Computed values

With r²SCAN, we obtain for the (110) surface of 3C-SiC [F-43m] (9.3 Å film, hydrogen-capped) (remark: doubtful: it includes the strain energy of another functional's geometry) a surface energy relative to the bulk and H2 molecules of -0.067 J/m².
With HSEsol, we obtain for Sb4 Se1 Te5 [C2/m] a calculated band gap of 0.18 eV.
Calculations on a neutral vacancy on the titanium sublattice (site 2 of 2) in Hf1 Nb1 O8 Ti2 [P1] (cell size N_atoms = 36) with PBEsol yield a mean outward shift of the defect site's first shell of neighbours of 0.183 Å and a largest shift of a host atom of 0.298 Å.
Calculations on As2 Ba1 Co1 Cu1 [I-4m2] with PET-OMat-S (machine-learned potential) (remark: without LO-TO splitting) yield a top optical phonon of 227 cm⁻¹.
Calculations on Ag1 Al6 [C2/m] with EAM (force field) yield a lowest optical phonon at the zone centre (negative if imaginary) of 100.8 cm⁻¹.
With PBE, we obtain for the Ag1 Li1 Mg2(110) surface [Fm-3m] (d_slab = 11.8 Å) a mean distance to the nearest neighbour of 2.852 Å, a distance between the film's outermost nuclei of 9.725 Å and a shortest distance between two atoms of 2.791 Å.
Calculations on a neutral vacancy on the yttrium sublattice in In1 N4 Sc1 Y2 [I4/mmm] (cell size N_atoms = 32) with PBE (remark: doubtful: the moment doesn't fit the electron count, so bands are partly filled on this k-mesh) yield a net spin moment of the cell of 1.337 μB and a largest spin moment on one atom of 0.211 μB.
Calculations on As substituting for S in ZrHfS2Se2 [P-3m1] (1 in 8) with LDA (remark: doubtful: it includes the strain energy of another functional's geometry) yield a substitution energy of 2.47 eV.
Calculations on the (010) face of AlNbO4 (aluminum orthoniobate) [Pbcn] (d_slab = 16.9 Å) with revPBE yield an electron affinity of 3.90 eV.
Calculations on neutral antisite yttrium on the scandium sublattice in In1 N8 Sc4 Y3 [Pmmm] (cell size N_atoms = 32) with B3LYP yield a calculated widest gap near the Fermi level of 1.758 eV and a calculated gap between filled and empty levels of 1.758 eV.
With SCAN, we obtain for the (001) surface of SrSi2 [P4332] (8.2 Å film) (remark: doubtful: it includes the strain energy of another functional's geometry) a surface energy of 0.95 J/m².
With PBE, we obtain for the (11-20) surface of CuPt-ordered InGaSb2 [R3m] (9.1 Å film) a mean distance to the nearest neighbour of 2.729 Å, a distance between the film's outermost nuclei of 7.735 Å and a shortest distance between two atoms of 2.673 Å.